Calculated properties

- 4H-SiC (P63mc) with N on 2.08% of the Si sites (1.0×10²¹ cm⁻³), periodic array of neutral dopants, site beside 4 C (hexagonal), at the undoped r2SCAN lattice, site symmetry 3m, no spin-orbit coupling: r2SCAN (remark: not checked against measurements; another form is close in energy, and other methods may prefer it) conduction band velocity normalized to the undoped band's at the level one electron per dopant would reach (corrected for the dopant array's band folding) 0.97, unfolded conduction-band spectral weight at the Fermi level expected for one electron per dopant 93 %, N character of the conduction band at the Fermi level corresponding to one electron per dopant 3.6 %, host CB weight on the substitution site before doping (at EF for one electron per dopant) 1.5 %
- tetragonal pentamolybdenum trisilicide, after r2SCAN structural relaxation: PBEsol specific Sharvin conductance, (001) plane 0.451 ×10¹⁵ S/m², specific Sharvin conductance, (100) plane 0.498 ×10¹⁵ S/m², specific Sharvin conductance, (110) plane 0.470 ×10¹⁵ S/m², specific Sharvin conductance, (101) plane 0.464 ×10¹⁵ S/m², specific Sharvin conductance, (111) plane 0.470 ×10¹⁵ S/m²